Relaxed structures from a DFT study of interstitial O near the interface of amorphous SiO2 on amorphous InGaZnO4 (model 2)

They can include metastable forms and reference structures, such as a clean host or a free molecule. Learned potentials proposed many of the starting structures, and made any amorphous part.

A periodic cell (Ga20In20O151Si35Zn20, charge +2), relaxed in r2SCAN:
246
Lattice="11 0 0 0 11 0 0 0 26.7144" pbc="T T T"
In 8.338 5.728 0.055
In 10.98 9.04 0.103
Zn 8.984 1.171 0.235
O 6.958 1.43 0.157
O 3.485 9.027 0.199
O 7.2 3.926 0.546
Zn 10.698 3.513 0.608
O 6.679 6.887 0.745
Zn 5.849 0.146 0.939
O 6.756 9.462 0.94
Ga 2.529 10.515 1.129
O 9.708 10.576 1.069
Zn 2.613 7.551 1.254
O 9.722 7.871 1.363
Zn 2.317 2.545 1.692
O 3.92 6.234 1.693
O 4.21 0.051 1.814
O 9.516 2.412 1.808
O 1.411 9.185 1.846
O 0.996 4.066 2.011
O 9.056 5.342 2.075
O 1.609 0.846 2.214
In 8.425 9.231 2.312
Zn 10.681 6.562 2.35
Zn 10.529 0.743 2.482
In 7.862 3.438 2.587
In 5.694 6.647 2.585
O 1.471 6.843 2.928
O 3.474 3.293 2.978
In 2.807 5.229 3.184
O 6.586 2.015 3.411
O 7.44 7.634 3.47
Ga 4.566 10.254 3.473
O 6.734 5.066 3.638
O 8.955 10.846 3.571
Ga 1.599 8.594 3.665
O 3.51 8.763 3.722
In 0.034 3.612 3.788
Ga 8.474 5.983 3.828
O 6.377 10.189 3.775
Zn 4.783 2.389 4.014
O 0.113 1.623 4.239
Zn 1.907 0.864 4.326
O 9.12 4.059 4.399
O 4.416 6.244 4.409
O 10.06 6.721 4.416
O 3.861 0.609 4.523
Ga 7.317 0.687 4.484
O 0.87 10.023 4.649
O 1.518 4.653 5.06
Zn 6.889 8.657 5.141
Zn 10.051 0.014 5.196
Ga 5.715 5.14 5.326
Ga 3.705 7.705 5.445
O 1.774 7.783 5.541
O 4.552 3.633 5.599
O 8.652 1.316 5.693
O 5.033 9 5.959
Ga 2.743 3.637 6.113
In 0.22 6.333 6.135
O 6.627 6.732 6.129
O 8.37 9.547 6.06
O 6.207 0.955 6.238
O 2.276 1.831 6.205
In 9.026 3.278 6.419
O 7.026 4.225 6.4
In 4.344 0.024 6.524
Ga 1.088 9.473 6.487
O 10.973 10.986 6.937
O 3.958 6.665 7.018
O 9.526 5.325 7.107
Zn 7.874 0.408 7.348
Zn 6.124 2.704 7.254
Ga 7.719 5.804 7.327
O 2.688 9.9 7.265
Ga 0.864 1.516 7.41
O 10.855 3.041 7.445
Zn 5.54 7.731 7.506
O 10.868 8.326 7.455
Ga 9.043 8.83 7.589
O 2.785 4.106 7.883
O 7.994 2.298 8.132
O 1.056 6.092 8.182
Ga 2.956 5.958 8.361
O 8.182 7.405 8.366
O 4.417 0.65 8.572
Zn 0.046 4.492 8.743
O 8.369 10.132 8.77
Zn 3.36 2.515 8.856
O 5.37 3.084 8.987
O 5.409 8.787 9.023
O 1.684 1.469 9.062
O 7.182 5.235 9.066
Ga 0.66 7.826 9.241
In 3.516 9.729 9.186
O 2.569 7.752 9.532
Ga 8.595 2.703 9.82
O 4.156 5.76 9.799
Ga 8.705 6.167 9.827
Ga 5.647 4.665 9.934
O 0.509 9.594 10.029
Zn 9.819 10.57 10.033
O 9.972 1.511 10.112
O 9.482 4.383 10.162
O 10.316 7.081 10.232
In 6.997 8.921 10.326
In 5.264 1.329 10.455
Ga 0.695 2 10.509
O 3.694 2.674 10.825
O 1.038 3.834 10.783
O 7.336 2.147 11.078
Ga 3.702 7.092 11.125
O 3.494 10.633 11.055
O 7.88 7.114 11.189
O 6.091 10.617 11.308
O 8.719 9.736 11.509
Ga 2.725 3.949 11.647
In 1.565 10.14 11.748
O 5.903 4.748 11.756
O 5.316 7.88 11.831
Zn 10.564 4.646 11.936
O 0.921 1.133 12.092
O 2.986 5.709 12.23
In 9.651 7.965 12.263
O 2.72 8.293 12.255
In 7.615 0.382 12.465
Zn 6.942 3.396 12.664
O 10.821 6.318 12.785
In 6.697 6.418 12.795
In 4.398 9.653 12.764
Zn 1.482 7.091 13.199
O 0.326 9.058 13.305
O 2.593 3.439 13.408
O 6.2 1.84 13.457
O 8.116 4.746 13.486
O 10.362 3.472 13.61
O 9.018 0.737 13.82
O 8.188 7.589 13.839
O 2.454 10.504 13.785
In 0.976 2.105 13.916
O 5.645 10.485 14.161
In 3.473 5.103 14.266
O 5.278 6.267 14.404
Si 1.154 9.872 14.491
Si 9.18 4.106 14.569
Si 5.64 1.001 14.742
O 0.191 0.102 14.976
Si 9.544 0.013 15.136
O 2.179 6.544 15.068
O 4.183 1.556 15.184
O 8.99 9.522 15.32
O 8.278 3.048 15.401
Si 8.193 8.131 15.372
O 4.035 8.264 15.644
O 1.703 2.497 15.745
O 9.852 5.027 15.736
Si 5.316 7.27 15.721
O 6.624 8.176 15.796
O 1.45 8.946 15.767
O 6.62 1.154 16.032
Si 3.236 2.447 16.125
O 3.93 4.026 16.125
Si 2.527 7.791 16.077
O 9.219 0.839 16.474
Si 7.994 1.885 16.488
O 8.904 7.254 16.504
O 5.125 6.249 16.96
Si 9.404 5.838 17.078
Si 4.667 4.777 17.435
O 3.333 2.019 17.664
O 2.523 7.52 17.652
O 5.913 3.906 17.887
O 8.222 5.091 17.892
O 7.982 2.453 17.993
O 10.576 6.113 18.156
O 0.928 0.864 18.308
Si 7.403 3.854 18.527
O 3.623 4.879 18.635
O 10.293 9.78 18.624
Si 2.189 1.81 18.777
O 8.945 9.483 19.104
Si 2.523 7.912 19.228
O 1.52 3.19 19.268
Si 10.962 0.118 19.374
O 2.924 9.45 19.491
Si 10.847 6.47 19.72
O 1.077 7.508 19.807
O 3.027 1.07 19.954
O 3.609 7.055 20.043
O 9.808 0.992 20.102
O 7.389 3.879 20.14
Si 3.797 5.467 20.148
O 9.619 7.261 20.445
O 0.156 5.08 20.511
Si 2.559 10.637 20.538
Si 9.027 8.748 20.622
O 0.95 10.674 20.592
Si 1.32 3.96 20.674
O 5.275 5.255 20.68
O 2.697 4.727 21.065
O 7.518 8.779 21.204
Si 6.489 4.467 21.36
Si 9.361 0.44 21.574
O 9.791 9.829 21.594
O 7.744 0.39 21.762
O 1.036 2.805 21.773
O 3.132 10.489 22.017
O 7.309 5.518 22.243
O 5.85 3.276 22.256
Si 7.165 9.949 22.301
O 5.583 9.876 22.467
O 10.057 1.348 22.719
Si 0.408 2.161 23.106
Si 4.314 10.639 23.085
O 4.789 1.145 23.413
O 9.573 5.022 23.385
O 8.8 7.436 23.41
Si 8.22 5.912 23.51
Si 5.265 2.667 23.612
O 7.866 9.794 23.767
O 1.314 1.16 24.035
O 0.293 3.372 24.165
O 3.925 3.42 24.199
O 0.931 5.906 24.304
Si 8.853 8.69 24.43
Si 10.722 4.833 24.472
O 3.796 9.95 24.451
O 6.421 2.825 24.759
O 7.493 5.652 24.905
O 3.164 7.346 24.851
O 10.29 9.203 24.895
Si 2.011 6.347 25.423
Si 3.948 8.661 25.403
O 5.54 8.35 25.477
Si 1.159 1.253 25.655
Si 3.432 3.525 25.729
O 8.139 8.188 25.829
O 10.176 4.864 26.029
O 2.725 4.953 25.984
O 10.748 1.811 26.229
O 2.333 2.36 26.247
O 1.496 10.811 26.313
Si 6.327 2.887 26.374
O 1.242 7.132 26.619
Si 6.704 8.242 26.562
O 4.72 3.14 26.689

A periodic cell (Ga20In20O151Si35Zn20), relaxed in r2SCAN:
246
Lattice="11 0 0 0 11 0 0 0 26.7144" pbc="T T T"
O 6.963 1.497 0.138
In 8.364 5.831 0.103
In 10.979 9.083 0.118
Zn 9.007 1.214 0.243
O 3.507 9.121 0.208
O 7.231 3.987 0.528
Zn 10.693 3.593 0.632
O 6.666 6.948 0.768
Zn 5.891 0.256 1.039
O 6.744 9.533 0.983
O 9.714 10.601 1.011
Ga 2.525 10.583 1.146
Zn 2.654 7.619 1.283
O 9.718 7.863 1.345
Zn 2.333 2.601 1.725
O 3.932 6.276 1.707
O 4.213 0.115 1.83
O 9.521 2.459 1.805
O 1.421 9.236 1.852
O 0.996 4.122 2.034
O 9.048 5.364 2.1
O 1.601 0.909 2.188
In 8.461 9.268 2.3
Zn 10.678 6.593 2.388
Zn 10.534 0.768 2.468
In 7.857 3.466 2.587
In 5.691 6.687 2.619
O 3.523 3.364 2.959
O 1.465 6.872 2.958
In 2.806 5.272 3.198
O 6.573 2.006 3.346
O 7.444 7.659 3.479
Ga 4.546 10.284 3.476
O 6.721 5.081 3.648
O 8.912 10.851 3.56
Ga 1.607 8.621 3.664
O 3.517 8.776 3.721
In 0.025 3.631 3.799
O 6.343 10.207 3.787
Ga 8.462 6.003 3.852
Zn 4.786 2.408 4.013
Zn 1.893 0.864 4.289
O 0.128 1.664 4.272
O 9.112 4.092 4.41
O 4.412 6.272 4.429
O 10.042 6.751 4.442
O 3.839 0.644 4.508
Ga 7.33 0.695 4.451
O 0.895 10.041 4.643
O 1.515 4.655 5.085
Zn 6.862 8.698 5.132
Zn 10.063 0.109 5.167
Ga 5.701 5.146 5.338
Ga 3.694 7.727 5.468
O 4.538 3.65 5.595
O 1.771 7.793 5.556
O 8.611 1.365 5.66
O 5.011 9.015 5.985
Ga 2.738 3.625 6.135
In 0.226 6.338 6.128
O 6.631 6.733 6.128
O 8.294 9.577 6.111
O 6.162 0.966 6.23
O 2.331 1.808 6.277
In 9.021 3.261 6.421
O 7.016 4.225 6.407
In 4.288 0.072 6.514
Ga 1.062 9.489 6.48
O 3.958 6.666 7.03
O 10.951 10.974 6.953
O 9.53 5.314 7.13
Zn 7.853 0.39 7.295
Zn 6.139 2.682 7.261
Ga 7.713 5.792 7.323
O 2.669 9.886 7.266
Ga 0.868 1.485 7.417
O 10.87 3.022 7.429
O 10.847 8.315 7.447
Zn 5.553 7.734 7.496
Ga 9.028 8.833 7.585
O 2.781 4.105 7.901
O 8.03 2.269 8.13
O 1.052 6.089 8.175
Ga 2.955 5.945 8.361
O 8.178 7.4 8.371
O 4.417 0.59 8.582
Zn 0.021 4.487 8.693
O 8.356 10.121 8.792
Zn 3.332 2.491 8.86
O 5.38 3.039 8.99
O 1.664 1.415 9.079
O 7.177 5.226 9.065
O 5.401 8.702 9.069
Ga 0.651 7.798 9.22
In 3.529 9.687 9.165
O 2.564 7.723 9.544
Ga 8.597 2.675 9.807
O 4.151 5.728 9.803
Ga 8.71 6.144 9.806
Ga 5.636 4.619 9.9
O 0.5 9.551 10.028
Zn 9.833 10.55 10.013
O 9.485 4.358 10.145
O 9.956 1.484 10.17
O 10.324 7.039 10.228
In 7.04 8.909 10.288
In 5.262 1.294 10.419
Ga 0.692 1.966 10.512
O 3.682 2.602 10.845
O 1.048 3.791 10.805
O 7.338 2.105 11.076
Ga 3.705 7.053 11.124
O 3.5 10.566 11.052
O 7.886 7.086 11.178
O 6.099 10.579 11.311
O 8.743 9.695 11.513
Ga 2.741 3.892 11.646
O 5.872 4.705 11.733
In 1.575 10.082 11.732
Zn 10.579 4.633 11.895
O 5.311 7.818 11.866
O 0.917 1.065 12.082
O 2.991 5.657 12.236
In 9.676 7.905 12.239
O 2.716 8.24 12.271
In 7.655 0.36 12.416
Zn 6.863 3.329 12.627
In 4.415 9.607 12.74
O 10.8 6.255 12.834
In 6.702 6.362 12.754
Zn 1.484 7.002 13.163
O 0.319 9.022 13.301
O 2.596 3.388 13.418
O 6.2 1.761 13.469
O 10.318 3.346 13.519
O 8.068 4.646 13.453
O 8.996 0.643 13.849
O 8.204 7.508 13.828
O 2.446 10.478 13.782
In 0.975 2.049 13.879
O 5.603 10.406 14.203
In 3.494 5.034 14.255
O 5.328 6.147 14.405
Si 9.149 3.977 14.481
Si 1.157 9.821 14.477
Si 5.619 0.928 14.745
O 0.185 0.026 15.011
O 2.213 6.471 15.069
O 4.165 1.505 15.187
Si 9.542 10.923 15.151
O 8.275 2.944 15.381
Si 8.241 8.022 15.361
O 9.015 9.425 15.354
O 9.854 4.903 15.614
O 4.097 8.191 15.567
O 1.654 2.435 15.727
Si 5.357 7.175 15.695
O 1.498 8.886 15.743
O 6.682 8.047 15.83
Si 2.59 7.74 16.025
O 6.585 1.091 16.052
Si 3.182 2.362 16.121
O 3.893 3.936 16.163
O 9.185 0.734 16.495
Si 7.976 1.801 16.481
O 9.002 7.147 16.473
O 5.123 6.172 16.943
Si 9.455 5.686 16.965
Si 4.665 4.707 17.429
O 3.213 1.842 17.639
O 2.657 7.505 17.606
O 8.261 5.002 17.822
O 5.921 3.85 17.888
O 7.975 2.384 17.989
O 10.723 5.805 17.961
O 0.764 0.761 18.466
Si 7.421 3.804 18.506
O 3.644 4.842 18.647
Si 2.099 1.687 18.789
Si 2.517 7.876 19.172
O 1.539 3.117 19.269
O 9.858 9.845 19.432
Si 10.921 6.297 19.491
O 2.874 9.408 19.501
O 1.017 7.466 19.571
Si 10.852 0.134 19.666
O 9.47 6.971 19.929
O 2.978 0.996 19.964
O 7.414 3.882 20.121
Si 3.842 5.446 20.148
O 3.529 7.015 20.072
O 9.916 1.263 20.4
O 0.286 5.053 20.458
O 5.351 5.34 20.633
Si 2.543 10.572 20.585
Si 1.41 3.906 20.67
O 0.948 10.61 20.749
Si 9.318 9.204 20.85
O 2.808 4.628 21.073
O 9.921 7.698 21.148
O 7.715 9.233 21.11
Si 6.531 4.51 21.342
O 1.092 2.817 21.812
Si 9.35 0.827 21.873
O 7.73 0.731 22.001
O 9.816 10.245 22.026
O 3.188 10.422 22.027
O 5.825 3.354 22.229
O 7.371 5.516 22.252
O 5.658 9.995 22.442
Si 7.239 10.192 22.362
O 9.98 1.795 22.99
Si 4.362 10.698 23.079
Si 0.478 2.376 23.227
O 4.754 1.236 23.341
O 9.634 5.14 23.426
Si 8.229 5.96 23.549
O 8.657 7.524 23.455
Si 5.256 2.741 23.595
O 7.846 9.909 23.848
O 1.331 1.279 24.07
O 3.925 3.495 24.19
O 0.536 3.63 24.224
O 0.936 6.145 24.312
Si 10.789 5.019 24.52
Si 8.821 8.763 24.477
O 3.877 10.056 24.471
O 6.42 2.87 24.732
O 3.204 7.464 24.839
O 7.521 5.655 24.941
O 10.292 9.197 24.897
Si 2.052 6.481 25.429
Si 3.985 8.765 25.428
O 5.565 8.416 25.494
Si 1.183 1.341 25.696
Si 3.442 3.62 25.728
O 2.741 5.059 25.943
O 8.132 8.26 25.884
O 10.227 4.996 26.065
O 10.761 1.923 26.206
O 2.36 2.451 26.265
O 1.515 10.888 26.308
Si 6.348 2.96 26.357
O 1.294 7.233 26.641
Si 6.696 8.316 26.613
O 4.746 3.249 26.665

A periodic cell (Ga20In20O151Si35Zn20), relaxed in r2SCAN:
246
Lattice="11 0 0 0 11 0 0 0 26.7144" pbc="T T T"
In 8.337 5.688 0.07
In 10.983 9.014 0.11
Zn 8.994 1.132 0.241
O 6.952 1.38 0.157
O 3.518 9.02 0.177
O 7.212 3.874 0.538
Zn 10.71 3.475 0.621
O 6.648 6.822 0.751
O 6.82 9.418 0.892
Zn 5.878 0.083 0.976
O 9.725 10.535 1.008
Ga 2.53 10.505 1.107
Zn 2.644 7.535 1.26
O 9.746 7.829 1.372
Zn 2.335 2.536 1.719
O 3.931 6.206 1.704
O 4.215 0.022 1.8
O 9.514 2.385 1.788
O 1.437 9.161 1.826
O 0.994 4.056 2.018
O 9.037 5.31 2.082
O 1.609 0.834 2.153
In 8.479 9.221 2.301
Zn 10.687 6.52 2.366
Zn 10.547 0.716 2.452
In 7.875 3.413 2.598
In 5.688 6.636 2.614
O 3.498 3.301 2.981
O 1.467 6.815 2.958
In 2.815 5.223 3.206
O 6.583 1.992 3.385
O 7.438 7.623 3.464
Ga 4.545 10.245 3.475
Ga 1.607 8.573 3.649
O 8.919 10.819 3.557
O 6.729 5.047 3.655
O 3.515 8.737 3.715
O 6.351 10.177 3.749
In 0.046 3.599 3.807
Ga 8.464 5.97 3.832
Zn 4.798 2.386 4.025
O 0.15 1.627 4.25
Zn 1.904 0.819 4.26
Ga 7.341 0.657 4.447
O 9.126 4.053 4.402
O 4.414 6.241 4.431
O 10.042 6.71 4.43
O 3.841 0.614 4.494
O 0.899 10.005 4.622
O 1.522 4.63 5.087
Zn 6.861 8.669 5.121
Zn 10.072 0.096 5.16
Ga 5.711 5.131 5.343
Ga 3.698 7.709 5.461
O 4.548 3.632 5.606
O 1.771 7.771 5.553
O 8.616 1.342 5.662
O 5.01 9.012 5.964
Ga 2.747 3.609 6.141
In 0.225 6.33 6.126
O 6.626 6.725 6.134
O 8.286 9.562 6.097
O 6.16 0.956 6.236
O 2.348 1.792 6.292
In 9.018 3.246 6.419
O 7.025 4.219 6.417
In 4.28 0.078 6.516
Ga 1.071 9.478 6.467
O 10.968 10.969 6.94
O 3.959 6.673 7.036
O 9.534 5.305 7.128
Zn 7.844 0.389 7.296
Zn 6.133 2.681 7.271
Ga 7.717 5.791 7.33
O 2.672 9.883 7.265
Ga 0.874 1.481 7.425
O 10.874 3.019 7.421
O 10.849 8.318 7.443
Zn 5.549 7.749 7.494
Ga 9.03 8.836 7.575
O 2.782 4.114 7.901
O 8.028 2.273 8.136
O 1.05 6.1 8.186
Ga 2.952 5.952 8.365
O 8.186 7.401 8.357
O 4.4 0.633 8.584
Zn 10.992 4.505 8.674
O 8.36 10.128 8.781
Zn 3.319 2.506 8.869
O 5.385 3.074 9.003
O 5.402 8.752 9.048
O 1.645 1.437 9.102
O 7.179 5.242 9.078
Ga 0.647 7.824 9.225
In 3.523 9.725 9.173
O 2.558 7.756 9.544
Ga 8.591 2.716 9.809
O 4.15 5.761 9.811
Ga 8.7 6.183 9.818
Ga 5.636 4.652 9.926
O 0.492 9.586 10.028
Zn 9.825 10.586 10.004
O 9.945 1.518 10.183
O 9.486 4.396 10.152
O 10.314 7.081 10.238
In 7.02 8.962 10.292
In 5.261 1.358 10.424
Ga 0.677 2.011 10.533
O 3.673 2.654 10.85
O 1.032 3.831 10.835
O 7.343 2.183 11.094
Ga 3.683 7.102 11.119
O 3.483 10.615 11.054
O 7.869 7.141 11.176
O 6.091 10.644 11.298
O 8.724 9.758 11.513
Ga 2.729 3.933 11.661
In 1.557 10.144 11.732
O 5.893 4.761 11.759
Zn 10.577 4.7 11.915
O 5.289 7.886 11.852
O 0.911 1.131 12.117
O 2.967 5.71 12.229
In 9.649 7.971 12.241
O 2.695 8.29 12.268
In 7.639 0.426 12.415
Zn 6.939 3.42 12.668
In 4.388 9.665 12.749
In 6.677 6.442 12.768
O 10.765 6.327 12.856
Zn 1.451 7.079 13.164
O 0.296 9.094 13.291
O 2.593 3.45 13.438
O 6.205 1.856 13.463
O 8.094 4.775 13.522
O 10.36 3.503 13.626
O 8.985 0.752 13.839
O 8.147 7.627 13.823
O 2.447 10.509 13.796
In 0.966 2.131 13.916
In 3.462 5.127 14.249
O 5.603 10.498 14.173
O 5.272 6.276 14.407
Si 1.135 9.885 14.474
Si 9.185 4.144 14.578
Si 5.635 1.014 14.735
O 0.175 0.109 14.983
Si 9.532 0.019 15.134
O 2.158 6.541 15.075
O 4.192 1.592 15.208
Si 8.146 8.157 15.349
O 8.979 9.529 15.342
O 8.304 3.069 15.42
O 4.002 8.291 15.603
Si 5.284 7.303 15.698
O 1.681 2.476 15.765
O 9.851 5.066 15.762
O 6.578 8.228 15.782
O 1.408 8.947 15.754
O 6.627 1.156 16.022
Si 2.502 7.806 16.048
Si 3.216 2.465 16.131
O 3.884 4.057 16.132
O 9.217 0.835 16.485
Si 7.997 1.891 16.477
O 8.804 7.263 16.503
O 5.08 6.299 16.956
Si 9.387 5.887 17.087
Si 4.66 4.809 17.408
O 2.533 7.553 17.629
O 3.311 2.044 17.679
O 5.942 3.952 17.776
O 8.27 5.094 17.944
O 7.96 2.452 17.982
O 10.538 6.29 18.155
O 0.977 0.745 18.289
Si 7.392 3.859 18.496
O 3.675 4.863 18.66
Si 2.151 1.809 18.77
Si 2.581 7.954 19.197
O 9.854 9.939 19.247
O 1.456 3.191 19.253
Si 10.942 0.151 19.41
O 2.96 9.497 19.461
Si 10.838 6.626 19.721
O 10.174 1.562 19.806
O 1.15 7.556 19.807
O 2.982 1.113 19.984
O 3.679 7.089 19.989
O 7.279 3.876 20.095
Si 3.788 5.495 20.157
O 9.716 7.585 20.436
O 8.895 1.328 20.461
O 0.081 5.18 20.456
Si 2.549 10.654 20.529
Si 1.23 4.027 20.628
Si 9.288 9.151 20.601
O 0.938 10.652 20.6
O 5.209 5.259 20.82
O 2.599 4.819 21.006
O 7.696 9.154 20.993
Si 6.454 4.419 21.375
O 0.976 2.917 21.782
O 9.79 10.174 21.819
Si 9.141 0.687 21.96
O 3.135 10.457 21.994
O 5.853 3.2 22.248
O 7.371 5.408 22.232
O 7.582 0.498 22.34
O 5.566 9.734 22.394
Si 7.154 9.912 22.355
O 9.999 1.632 22.928
Si 4.336 10.553 23.047
Si 0.466 2.288 23.174
O 4.834 1.049 23.369
O 9.621 4.817 23.418
O 8.921 7.234 23.426
Si 8.277 5.738 23.523
Si 5.285 2.573 23.607
O 7.785 9.469 23.773
O 1.329 1.173 24.004
O 3.933 3.319 24.173
O 0.565 3.47 24.265
O 0.901 6.006 24.303
Si 8.884 8.49 24.441
O 3.823 9.887 24.414
Si 10.785 4.846 24.52
O 6.43 2.741 24.753
O 3.203 7.316 24.834
O 7.519 5.495 24.897
O 10.279 9.098 24.888
Si 2.031 6.349 25.415
Si 3.984 8.626 25.402
O 5.575 8.301 25.465
Si 1.173 1.234 25.639
Si 3.435 3.484 25.702
O 8.163 7.982 25.839
O 2.729 4.923 25.908
O 10.213 4.87 26.059
O 10.754 1.804 26.18
O 2.353 2.323 26.238
O 1.51 10.781 26.263
Si 6.334 2.838 26.374
O 1.285 7.116 26.625
Si 6.724 8.168 26.566
O 4.73 3.132 26.662

A periodic cell (Ga20In20O151Si35Zn20), relaxed in HSE06:
246
Lattice="11 0 0 0 11 0 0 0 26.7144" pbc="T T T"
O 6.929 1.386 0.118
In 8.323 5.678 0.065
In 10.975 9.025 0.093
Zn 8.98 1.125 0.212
O 3.485 9.034 0.152
O 7.189 3.885 0.535
Zn 10.674 3.484 0.625
O 6.695 6.865 0.731
Zn 5.849 0.101 0.949
O 6.77 9.428 0.937
O 9.717 10.534 0.993
Ga 2.514 10.52 1.114
Zn 2.639 7.545 1.235
O 9.748 7.837 1.347
Zn 2.298 2.573 1.739
O 3.963 6.258 1.725
O 4.202 0.016 1.805
O 9.461 2.374 1.754
O 1.427 9.17 1.821
O 0.945 4.065 2.029
O 9.03 5.316 2.063
O 1.607 0.855 2.157
Zn 10.706 6.529 2.338
In 8.486 9.227 2.274
Zn 10.529 0.744 2.438
In 7.877 3.422 2.601
In 5.728 6.659 2.599
O 1.49 6.829 2.946
O 3.483 3.346 2.977
In 2.857 5.272 3.224
O 6.58 2.019 3.395
O 7.457 7.639 3.46
Ga 4.538 10.273 3.488
O 8.909 10.811 3.545
Ga 1.616 8.589 3.647
O 6.744 5.074 3.652
O 3.51 8.771 3.739
In 0.073 3.63 3.849
Ga 8.482 5.979 3.811
O 6.334 10.198 3.784
Zn 4.782 2.412 4.027
O 0.139 1.651 4.23
Zn 1.892 0.829 4.271
Ga 7.342 0.669 4.431
O 9.136 4.054 4.382
O 4.438 6.279 4.431
O 10.068 6.691 4.408
O 3.839 0.635 4.515
O 0.901 10.014 4.624
O 1.535 4.662 5.093
Zn 6.869 8.688 5.126
Zn 10.071 0.111 5.151
Ga 5.727 5.157 5.34
Ga 3.703 7.733 5.468
O 1.771 7.791 5.549
O 8.604 1.347 5.649
O 4.546 3.68 5.587
O 5.015 9.024 5.982
In 0.235 6.363 6.118
O 6.627 6.729 6.149
O 8.295 9.568 6.115
Ga 2.76 3.643 6.152
O 6.154 0.973 6.266
O 2.334 1.837 6.284
In 9.002 3.248 6.395
O 7.033 4.229 6.418
In 4.296 0.081 6.531
Ga 1.082 9.504 6.473
O 10.988 10.998 6.926
O 3.941 6.703 7.044
O 9.537 5.32 7.09
Zn 7.847 0.389 7.293
Zn 6.154 2.694 7.295
Ga 7.725 5.797 7.334
O 2.684 9.9 7.276
Ga 0.874 1.517 7.42
O 10.852 3.036 7.384
Zn 5.539 7.754 7.505
O 10.861 8.347 7.451
Ga 9.038 8.841 7.589
O 2.803 4.142 7.906
O 8.048 2.282 8.137
O 1.04 6.114 8.174
Ga 2.946 5.977 8.377
O 8.206 7.397 8.353
O 4.393 0.636 8.601
Zn 10.923 4.545 8.608
O 8.367 10.126 8.793
Zn 3.314 2.536 8.898
O 5.395 3.085 9.022
O 1.629 1.494 9.1
O 7.176 5.264 9.08
O 5.414 8.761 9.065
Ga 0.643 7.837 9.237
In 3.536 9.719 9.181
O 2.551 7.754 9.55
Ga 8.604 2.715 9.813
O 4.156 5.78 9.817
Ga 8.69 6.201 9.832
Ga 5.638 4.67 9.934
Zn 9.826 10.585 10.025
O 9.49 4.406 10.133
O 0.496 9.591 10.057
O 9.951 1.521 10.206
O 10.301 7.102 10.24
In 7.022 8.98 10.307
In 5.273 1.364 10.416
Ga 0.68 2.009 10.561
O 3.702 2.66 10.874
O 1.045 3.805 10.917
O 7.353 2.181 11.096
Ga 3.68 7.089 11.145
O 3.475 10.581 11.061
O 7.858 7.156 11.19
O 6.1 10.662 11.295
O 8.718 9.752 11.525
Ga 2.742 3.911 11.711
O 5.917 4.776 11.762
In 1.559 10.128 11.758
Zn 10.582 4.691 11.932
O 5.28 7.882 11.878
O 0.929 1.118 12.137
O 2.995 5.69 12.257
In 9.639 7.969 12.258
O 2.691 8.274 12.278
In 7.648 0.43 12.416
Zn 6.92 3.41 12.674
In 4.382 9.655 12.747
O 10.764 6.334 12.841
In 6.675 6.449 12.786
Zn 1.442 7.085 13.202
O 0.306 9.071 13.321
O 6.23 1.823 13.476
O 2.613 3.451 13.488
O 8.088 4.74 13.545
O 10.344 3.454 13.628
O 8.151 7.607 13.846
O 2.446 10.489 13.803
O 8.967 0.679 13.867
In 0.976 2.129 13.928
O 5.579 10.475 14.176
In 3.474 5.137 14.279
O 5.282 6.273 14.436
Si 1.142 9.872 14.497
Si 9.17 4.084 14.585
Si 5.639 0.985 14.738
O 0.174 0.088 15.001
O 2.178 6.548 15.092
O 4.202 1.586 15.187
Si 9.535 10.975 15.165
O 8.284 3.022 15.433
Si 8.18 8.111 15.384
O 9.012 9.478 15.382
Si 5.315 7.272 15.746
O 4.035 8.26 15.686
O 1.7 2.454 15.77
O 9.862 4.981 15.764
O 6.619 8.178 15.835
O 1.449 8.948 15.777
O 6.611 1.12 16.039
Si 3.237 2.454 16.119
O 3.913 4.04 16.142
Si 2.521 7.795 16.087
O 9.203 0.802 16.501
Si 7.981 1.848 16.494
O 8.867 7.193 16.499
O 5.128 6.248 16.985
Si 9.405 5.804 17.083
Si 4.667 4.775 17.44
O 3.353 2.026 17.661
O 2.511 7.512 17.661
O 5.917 3.908 17.88
O 8.249 5.048 17.924
O 7.95 2.414 18.003
O 10.579 6.112 18.15
O 0.955 0.857 18.306
Si 7.397 3.824 18.528
O 10.333 9.758 18.643
O 3.641 4.873 18.655
Si 2.213 1.803 18.767
O 8.983 9.493 19.081
Si 2.529 7.899 19.23
O 1.545 3.178 19.273
Si 10.987 0.106 19.362
O 2.927 9.437 19.484
Si 10.852 6.46 19.712
O 1.096 7.476 19.82
O 3.057 1.056 19.933
O 3.626 7.055 20.044
O 9.834 0.988 20.078
O 7.365 3.854 20.139
Si 3.803 5.468 20.161
O 9.634 7.263 20.428
O 0.153 5.062 20.489
Si 2.58 10.632 20.523
Si 9.044 8.753 20.582
O 0.976 10.685 20.587
Si 1.324 3.954 20.669
O 5.269 5.25 20.714
O 2.687 4.741 21.064
O 7.538 8.784 21.166
Si 6.484 4.442 21.368
Si 9.381 0.433 21.543
O 9.809 9.827 21.56
O 7.766 0.385 21.724
O 1.042 2.807 21.766
O 3.171 10.476 21.989
O 5.848 3.243 22.245
O 7.315 5.476 22.25
Si 7.203 9.944 22.275
O 5.621 9.872 22.435
O 10.064 1.346 22.686
Si 0.406 2.159 23.096
Si 4.349 10.616 23.062
O 4.809 1.12 23.399
O 9.587 5.047 23.382
O 8.751 7.433 23.379
Si 8.219 5.903 23.513
Si 5.272 2.642 23.609
O 7.914 9.802 23.73
O 1.312 1.164 24.015
O 0.264 3.367 24.14
O 3.932 3.393 24.177
O 0.952 5.875 24.299
Si 8.865 8.671 24.412
O 3.83 9.911 24.405
Si 10.723 4.83 24.477
O 6.427 2.809 24.745
O 3.18 7.331 24.811
O 7.505 5.639 24.906
O 10.317 9.119 24.865
Si 2.037 6.334 25.406
Si 3.96 8.641 25.385
O 5.548 8.32 25.473
Si 1.163 1.254 25.642
Si 3.439 3.507 25.71
O 8.133 8.196 25.801
O 10.172 4.851 26.022
O 2.772 4.952 25.952
O 10.753 1.808 26.197
O 2.327 2.37 26.209
O 1.515 10.812 26.271
Si 6.324 2.849 26.366
O 1.276 7.112 26.596
Si 6.715 8.22 26.557
O 4.721 3.11 26.659
